r²SCAN predicts that BaPdZn2Si (I4mm) has a DOS near E_F (about ±0.2 eV) of 0.432 states/eV per atom.

r²SCAN predicts that Na2LiAg3C6 (R32) (under uniaxial strain of +0.75% in the [11-20] direction) has a mean ε_trans of -0.274 %.